DFT results

## ErLiSeS (R3m)
r²SCAN results
NN Er–S separation: 2.71 Å
NN Li–S separation: 2.78 Å
NN Li–Se separation: 2.78 Å

## USr2K3O6 (C2/m)
r2SCAN+U results
NN U–O separation: 2.18 Å
NN Sr–O separation: 2.53 Å
NN K–O separation: 2.73 Å

## TlGeVTe3 (P2_1/m)
r2SCAN+rVV10 results
NN Ge–Te separation: 2.65 Å
NN V–Te separation: 2.65 Å
NN Tl–Ge separation: 3.21 Å

## C8H2CdCl2O4 (P2_1/c)
r2SCAN+rVV10 results
NN H–C separation: 1.08 Å
NN C–O separation: 1.26 Å
nearest-neighbour C–C distance: 1.39 Å
NN C–Cl separation: 1.71 Å
NN Cd–O separation: 2.26 Å

## RbLi2PaBr8 (C2/m)
r2SCAN+rVV10 results
NN Li–Br separation: 2.43 Å
NN Pa–Br separation: 2.70 Å
NN Rb–Br separation: 3.26 Å

## CuMg7O8 (P4/mmm)
r²SCAN results
NN Mg–O separation: 2.08 Å
NN Cu–O separation: 2.10 Å

## GaCu3 (Pm-3m)
r²SCAN results
nearest-neighbour Cu–Cu distance: 2.58 Å
NN Cu–Ga separation: 2.58 Å

## Nb4GaSe4S4 (F-43m)
r²SCAN results
NN Ga–S separation: 2.34 Å
NN Nb–Se separation: 2.52 Å

## PuTlRbF6 (P-31c)
r2SCAN+U results
NN Pu–F separation: 2.16 Å
NN Tl–F separation: 2.79 Å
NN Rb–F separation: 2.85 Å

## Na2AmCl6 (P42/mnm)
r2SCAN+rVV10 results
NN Am–Cl separation: 2.59 Å
NN Na–Cl separation: 2.74 Å

## BiTlSeCl2 (Cmcm)
r2SCAN+rVV10 results
NN Bi–Cl separation: 2.69 Å
NN Bi–Se separation: 2.93 Å
NN Tl–Cl separation: 3.17 Å

## SnZnAu14 (P4/mmm)
r²SCAN results
nearest-neighbour Au–Au distance: 2.87 Å
NN Au–Zn separation: 2.88 Å
NN Au–Sn separation: 2.93 Å